We ran MACE-MPA-0 (machine-learned potential) on Os3O6BrCl5 (space group Fmm2) (remark: doubtful: it includes the strain energy of another functional's geometry) and found that its mixing enthalpy with respect to I4/mmm OsO$_{2}$Cl$_{2}$ and I4/mmm OsO$_{2}$Br$_{2}$ is -0.748 meV/atom.